DFT results

formula; system; theory; remark; quadrupole coupling C_Q of ¹⁷O [MHz]
low-density amorphous structure of InGaZnO4 at 4.75 grams per cubic centimetre; "O atom (bonded to 3 In and 1 Zn; 3.87 Å from the defect) at an O vacancy (charge 0; the missing O was bonded to 2 In and 1 Ga; nearest metals Ga at 1.4 Å, In at 1.7 Å, In at 2.3 Å, Ga at 3.3 Å and Zn at 3.8 Å)"; LAK on r2SCAN geometries; "such values missed their lab check; a learned potential made the glass"; -0.82